First-principles data

Crystal & Space group & Functional & ΔE_mix vs. F-43m InN and F-43m ScN [meV atom⁻¹] \\
\hline
tetragonal ScInN2 & P-4m2 & RPA@r2SCAN & 4.931 \\